{"formula": "cubic ordered Ga0.25Al0.75Sb", "sg": "P-43m, no. 215", "case": "neutral missing gallium atom, gallium-rich environment", "xc": "r2SCAN+rVV10", "unrelaxed formation energy [eV]": 3.20}
{"formula": "orthorhombic Ti2Co2In", "sg": "Cmmm, no. 65", "case": "neutral missing titanium atom, titanium-rich environment", "xc": "DFT-r2SCAN", "remark": "ends as Co on Ti's site beside a vacancy of Co", "unrelaxed formation energy [eV]": 3.60, "change of net moment [μB]": 1.7}
{"formula": "cubic ordered Hf0.25Ti0.75N", "sg": "Pm-3m, no. 221", "case": "neutral missing hafnium atom, hafnium-rich environment", "xc": "DFT-r2SCAN", "unrelaxed formation energy [eV]": 4.42, "change of net moment [μB]": 0.0}
{"formula": "monoclinic Ba7Ir6O19", "sg": "C2/m, no. 12", "case": "neutral missing barium atom, Wyckoff position 4i (0.07, 0, 0.66), Ba-rich limit", "xc": "DFT-r2SCAN", "unrelaxed formation energy [eV]": 7.23, "change of net moment [μB]": 0.0}